Computed values

Compound & System & Theory & Remark & Result \\
\hline
Si(100)-(2×1) with two Br atoms per dimer, one at each end & surface Si atom (bonded to 3 Si, and to O of the adsorbate; 2.1 Å below the adsorbate-free surface's top heavy atom) beside reacted MoO2Cl2 (turned into BrCl2MoO2 (with Br from the slab, on Si)), coverage 0.85 per nm² & r2SCAN+rVV10 & other products may be lower & shortest bond length Si-Si 2.36 Å; longest bond length Si-Si 2.39 Å; bond length Si-O (to the adsorbate) 1.65 Å \\
Si$_{0.5}$Ge$_{0.5}$(100) with every Si–Ge dimer saturated by OH (on Si) and H (on Ge), adjacent dimers in a row oppositely oriented & surface Si atom (bonded to 2 Si and Ge, and to F of the adsorbate; 3.0 Å below the adsorbate-free surface's top heavy atom) beside reacted SF6 (split into F4S (with no bond to the surface) and 2 × F (on Si)), coverage 0.82 per nm² & r2SCAN+rVV10 & one random arrangement of the alloy; other products may be lower & shortest bond length Si-Si 2.34 Å; longest bond length Si-Si 2.36 Å; bond length Si-Ge 2.38 Å; bond length Si-F (to the adsorbate) 1.65 Å \\